Simulation summary

Q: What does GGA-PBEsol give for tetragonal Zn4Cu6VTa in I4/mmm, #139 (+2.4% shear strain between [110] and [001])?
A: The N(E) within ~0.4 eV of E_F is 0.488 states/eV per atom, the energy relative to the unstrained structure is 2.270 meV/atom and the shearing stress is 2.400 GPa.

Q: What does WC give for Fe2Sb in P4/nmm?
A: The N(E) within ~0.4 eV of E_F is 0.809 states/eV per atom, the spin polarization around the Fermi energy is -28.54 % and the maximum local spin moment is 2.517 Bohr magnetons.

Task: estimate the r²SCAN result for orthorhombic Ga3Cd2LiSc6 in Immm, #71.
Answer: N(E) within ~0.4 eV of E_F 0.662 states/eV per atom, Γ-point frequency of the computational cell's topmost phonon branch 367.9 cm⁻¹ and ΔE_mix vs. Fm-3m Sc2CdGa and Fm-3m Sc2LiGa -10.25 meV/atom

Q: What does GGA-PBEsol give for cubic Sn3AlRu4 in Im-3m, #229?
A: The N(E) within ~0.4 eV of E_F is 0.285 states/eV per atom, the Hill shear modulus is 92.82 GPa, the polycrystalline Young's modulus (Hill) is 241.8 GPa, the Γ-point frequency of the computational cell's topmost phonon branch is 254.8 cm⁻¹, the ΔE_mix vs. Pm-3m RuAl and Pm-3m RuSn is -3.777 meV/atom and the Poisson's ratio (Hill) is 0.302.

Task: estimate the HISS result for LiPd2Au9 in P-3m1.
Answer: N(E) within ~0.4 eV of E_F 0.241 states/eV per atom

Task: estimate the r²SCAN result for orthorhombic Al2AgCuNi4 in Cmmm, #65.
Answer: N(E) within ~0.4 eV of E_F 0.396 states/eV per atom, Γ-point frequency of the computational cell's topmost phonon branch 331.5 cm⁻¹ and ΔE_mix vs. I4/mmm Ni2CuAl and I4/mmm Ni2AgAl 11.10 meV/atom

Q: What does r²SCAN give for orthorhombic ordered CoAlSi0.5Ge0.5 in Imma, #74?
A: The N(E) within ~0.4 eV of E_F is 0.338 states/eV per atom, the spin polarization around the Fermi energy is 25.23 % and the maximum local spin moment is 0.621 Bohr magnetons.

Task: estimate the GGA-PBEsol result for Ce4Mn4SiGe3 in I4mm.
Answer: N(E) within ~0.4 eV of E_F 2.066 states/eV per atom

Task: estimate the HSE result for tetragonal CuPt2Pd in P4/mmm, #123 (remark: doubtful).
Answer: N(E) within ~0.4 eV of E_F 0.603 states/eV per atom and ΔE_mix vs. Pm-3m Pd3Cu and Pm-3m Pt3Cu 7.464 meV/atom

Task: estimate the HISS result for cubic Cr7V in Pm-3, #200.
Answer: N(E) within ~0.4 eV of E_F 0.512 states/eV per atom, Γ-point frequency of the computational cell's topmost phonon branch 379.5 cm⁻¹ and enthalpy of mixing ΔH_mix with respect to pure Pm-3n chromium and Pm-3n vanadium -4.835 meV/atom

Q: What does rev-vdW-DF2 give for Ru3ZnSiGe in I4/mmm?
A: The N(E) within ~0.4 eV of E_F is 0.600 states/eV per atom.

Task: estimate the LDA result for cubic ordered Cd0.25Hg0.75O in Pm-3m, #221.
Answer: N(E) within ~0.4 eV of E_F 0.259 states/eV per atom and Γ-point frequency of the computational cell's topmost phonon branch 367.0 cm⁻¹